Heusler Ru2VGa by DFT (r2SCAN) => rigidity modulus 131 GPa, Young's modulus E 337 GPa
ZnAlON [P3m1, trigonal] by hybrid DFT (HSE06) => calculated band-gap energy 3.83 eV